Computed values

DFT-r2SCAN run on orthorhombic Hf2TiRu4Al [No. 47] finished: mean bond length at the Ti site for 8-fold coordination = 2.704 Å
DFT-r2SCAN run on Ta2Ti3Nb4 [Fmmm] finished: mean bond length at the Ti site for 8-fold coordination = 2.870 Å